First-principles data

| formula | space group | theory | net magnetic moment μ [μB/atom] |
|---|---|---|---|
| LiNiBO3 (lithium nickel borate) | C2/c | r2SCAN+U | 0.0 |